With r2SCAN, we obtain for Sr2Rh4BiSb3 (space group P-4m2, #115) a density of 8.53 g/cm³. Calculations on BiP2O7 (space group P21/c) with r2SCAN yield a density of 4.31 g/cm³. With r2SCAN+U, we obtain for Sr2TiVO6 (space group C2/m, #12) a density of 5.25 g/cm³. With r2SCAN, we obtain for Ba2In3Al5 (space group P-4m2, #115) a density of 4.82 g/cm³. Calculations on Sn3Bi (space group Immm, #71) with r2SCAN+rVV10 yield a density of 8.19 g/cm³. Calculations on BaSnAsO (space group P63mc, #186) with r2SCAN+rVV10 (remark: elastically unstable) yield a density of 5.51 g/cm³. With r2SCAN, we obtain for V12CoGa3 (space group Pmmm, #47) a density of 6.94 g/cm³. Calculations on Ag2MgAsS4 (space group I-4) with r2SCAN (remark: elastically unstable) yield a density of 3.97 g/cm³. Calculations on Sr2Ag4GeSb3 (space group P-4m2, #115) with r2SCAN+rVV10 yield a density of 7.05 g/cm³. With r2SCAN, we obtain for La2Ag3In4Al (space group P-4m2, #115) a density of 7.44 g/cm³. Calculations on SrSnSeS (space group Pmm2, #25) with r2SCAN+rVV10 yield a density of 4.70 g/cm³. With r2SCAN+U, we obtain for TiVMoO6 (space group P42nm, #102) a density of 5.02 g/cm³. With r2SCAN, we obtain for Zr2RhGa2 (space group P4/mbm) a density of 8.01 g/cm³. Calculations on Ca2AgZn6 (space group Fm-3m, #225) with r2SCAN (remark: elastically unstable) yield a density of 5.47 g/cm³. With r2SCAN+rVV10, we obtain for sulfur trioxide (SO3) (space group Ama2, #40) a density of 2.65 g/cm³. As measured, SO3 (gamma, Pna21) has a density of 2290 kg/m³ (263 K). With r2SCAN, we obtain for Sc6AsS4 (space group Cmcm, #63) a density of 3.85 g/cm³. With r2SCAN, we obtain for Ba3Pt4In2 (space group C2/m, #12) a density of 9.82 g/cm³. Calculations on Ba4Ti3O10 (space group I4/mmm, #139) with r2SCAN yield a density of 6.03 g/cm³. With r2SCAN+rVV10, we obtain for C4H12AlLi (space group P21/c, #14) a density of 0.96 g/cm³. With r2SCAN, we obtain for Ba2Au4In3Ga (space group P-4m2) a density of 9.58 g/cm³. With r2SCAN, we obtain for SrCoNi (space group Imma) a density of 6.54 g/cm³. Calculations on Mo2OF8 (space group C2/m, #12) with r2SCAN+U+rVV10 (remark: elastically unstable) yield a density of 3.66 g/cm³. With r2SCAN+U, we obtain for CuNiPdO4 (space group Imma, #74) (remark: elastically unstable) a density of 6.56 g/cm³. With r2SCAN, we obtain for MgTaRh2 (space group Fm-3m, #225) (remark: elastically unstable) a density of 11.2 g/cm³. Calculations on molybdenum disulfide (MoS2) (space group P-6m2, #187) with r2SCAN+rVV10 yield a density of 4.76 g/cm³. Experimentally, MoS2 (hexagonal, P63/mmc) has a density of 5060 kg/m³ (298 K). Calculations on ScRh6SiP3 (space group P-6, #174) with r2SCAN yield a density of 8.43 g/cm³. With r2SCAN+rVV10, we obtain for C14H8ClCuN4 (space group P2/c, #13) a density of 1.96 g/cm³. Calculations on Cu3(SeO3)2F2 (space group C2/m) with r2SCAN+rVV10 (remark: elastically unstable) yield a density of 4.75 g/cm³. Calculations on Na2YMoO4(PO4) (space group Ibca, #73) with r2SCAN yield a density of 3.47 g/cm³. Calculations on Sc7C2Bi3 (space group Cmmm, #65) with r2SCAN yield a density of 6.57 g/cm³. Calculations on ZnNiFe4O8 (space group R3m) with r2SCAN+U yield a density of 5.23 g/cm³. Experimentally, Zn0.5Ni0.5Fe2O4 (alloy, spinel, Fd-3m) has a density of 5.35 g/cm³ (ceramic, 298 K, X-ray density, X-ray diffraction). With r2SCAN+rVV10, we obtain for Sr2Au4GeSb3 (space group P-4m2) a density of 9.55 g/cm³.